Computed values

Q: What does DFT-PBEsol give for PbCdTe₂ in #166 (uniaxial strain ε = +2.4% along [0001])?
A: The density of states within about 0.2 eV of the Fermi energy is 0.119 states/eV per atom.

Q: What does DFT-r2SCAN give for FeCo₃GeSi₃ in #146?
A: The density of states within about 0.2 eV of the Fermi energy is 0.259 states/eV per atom, the spin polarization near E_F is 42.66 % and the maximum site-projected spin moment is 1.160 μ_B.

Task: estimate the DFT (LDA) result for InAlPSb in #160.
Answer: density of states within about 0.2 eV of the Fermi energy 0.072 states/eV per atom

Q: What does DFT-PBEsol give for RuMoN₂ in #166?
A: The density of states within about 0.2 eV of the Fermi energy is 0.707 states/eV per atom and the average band velocity magnitude at E_F is 4.647 10⁵ m/s.

Task: estimate the DFT (LDA) result for HfWN2 in P-6m2 (on the lattice of TiWN2).
Answer: density of states within about 0.2 eV of the Fermi energy 0.204 states/eV per atom and average band velocity magnitude at E_F 3.221 10⁵ m/s

Task: estimate the DFT-PBE result for W₂NbSi₆ in #69.
Answer: density of states within about 0.2 eV of the Fermi energy 0.278 states/eV per atom

Task: estimate the WC result for CsCl-type RuAl (under biaxial strain of -2.4% in the (001) plane).
Answer: density of states within about 0.2 eV of the Fermi energy 0.736 states/eV per atom and average band velocity magnitude at E_F 5.828 10⁵ m/s

Q: What does BLYP give for HfZr₂Nb₂N₅ in #107 (at p = 10 GPa)?
A: The density of states within about 0.2 eV of the Fermi energy is 0.371 states/eV per atom.

Task: estimate the DFT-PBE result for monoclinic CoGe in #12 (under biaxial strain of -1.2% in the (001) plane).
Answer: density of states within about 0.2 eV of the Fermi energy 0.545 states/eV per atom

Task: estimate the optB86b-vdW result for MoReTe₄ in #187 (at p = 0.5 GPa).
Answer: density of states within about 0.2 eV of the Fermi energy 0.601 states/eV per atom, spin polarization near E_F 21.01 % and maximum site-projected spin moment 0.462 μ_B

Task: estimate the DFT-PBEsol result for HfPtSi₂ in #47 (in the TiPtSi₂ lattice).
Answer: density of states within about 0.2 eV of the Fermi energy 0.436 states/eV per atom and average band velocity magnitude at E_F 5.918 10⁵ m/s

Q: What does optB88-vdW give for Pb₂ZrNbO₆ in #25?
A: The density of states within about 0.2 eV of the Fermi energy is 0.374 states/eV per atom.

Q: What does DFT-PBE give for BaSrTa2O6 in Amm2 (on the lattice of BaSrRu2O6)?
A: The density of states within about 0.2 eV of the Fermi energy is 0.272 states/eV per atom.

Task: estimate the optB88-vdW result for PdHg₂Zn in #25 (under biaxial strain of -3% in the (001) plane).
Answer: density of states within about 0.2 eV of the Fermi energy 0.357 states/eV per atom and mean in-plane stress σ_∥ (positive = tensile) -2.260 GPa

Q: What does DFT-r2SCAN give for hcp Ti?
A: The density of states within about 0.2 eV of the Fermi energy is 0.903 states/eV per atom and the average band velocity magnitude at E_F is 3.157 10⁵ m/s.

Q: What does LAK give for PtGe₄ in #125 (remark: doubtful)?
A: The density of states within about 0.2 eV of the Fermi energy is 0.348 states/eV per atom.